formula & space group & functional & magnetic moment [μB per atom] \\
\hline
1T-MnTe2 & P-3m1 & DFT-HSE06 & 1.0 \\